Calculated properties

Compound	Symmetry	Functional	Electron effective mass [m0]
Y2NbVO8	I-4m2	r2SCAN+rVV10	1.46